First-principles data

According to r2SCAN + SOC, p-type carriers in ThSe₂ (No. 62) (remark: The undoped crystal's own electrons and holes change the coefficient by 10 μV/K or more up to 10¹⁸ per cm³ at 900 K, and the second set's often at heavier doping and lower temperature too. Those values hang on the gap, and on giving electrons and holes the same relaxation time. r2SCAN usually makes a gap too narrow. HSE06 gives these bands a gap of 1.03 eV) has a maximum PF/τ at 300 K with a Seebeck coefficient of at least 100 μV/K in magnitude of 6.5 ×10¹⁰ W/(m K² s). At the HSE06 level, Sr2CoMoO6 (C2/m) shows an ε_inf of 4.85, an optical refractive index of 2.20, a birefringence of 0.019, a reflectance R (hν < Eg) of 0.141 and an optical polarizability of 16.6 Å³ per formula unit. At the r2SCAN level, YbPt2 (Fd-3m) shows a calculated Eg of 0.00 eV. According to r2SCAN, BaBeSiO4 (Cm) (remark: signs depend on the cell's orientation) has a piezoelectric stress coefficient e11 of 0.63 C/m², a piezoelectric stress coefficient e12 of 0.36 C/m², a piezoelectric stress coefficient e13 of -0.16 C/m², a piezoelectric stress coefficient e15 of 0.24 C/m², a piezoelectric stress coefficient e24 of -0.86 C/m² and a piezoelectric stress coefficient e26 of -0.64 C/m². At the r2SCAN level, AgBi(SeO4)2 (I-4) shows an ε_inf of 4.60, an ε_ion of 25.7, an optical refractive index of 2.15, a birefringence of 0.036, a reflectance R (hν < Eg) of 0.133 and an optical polarizability of 20.1 Å³ per formula unit. At the r2SCAN level, PbB₅O₇F₃ (No. 36) shows a F_vib(50 K) of 112 meV per atom, a F_vib(100 K) of 111 meV per atom, a F_vib(200 K) of 103 meV per atom, a F_vib(298 K) of 90 meV per atom, a F_vib(600 K) of 24 meV per atom and a F_vib(1000 K) of -112 meV per atom. At the r2SCAN level, ZnSrAsO (No. 164) shows a static dielectric constant ε0 of 12.2. At the r2SCAN+rVV10 level, MgCaSrSbAs (No. 36) (absolute temperature 300 K) shows a frequency at 50% cumulative lattice thermal conductivity for 100 nm grains of 55 1/cm and a frequency at 90% cumulative lattice thermal conductivity for 100 nm grains of 131 1/cm.